Calculated properties

Within r²SCAN, a Pt dopant on a Ni site in I1 Li2 Ni1 O6 (space group R3, no. 146) (sublattice concentration 1/4) is found to have a unit cell dimension a of 5.037 angstrom, a lattice parameter c of 13.26 angstrom, an average bond length at the dopant site (6 nearest neighbors) of 2.004 angstrom and a relative change in volume per atom of 2.554 %.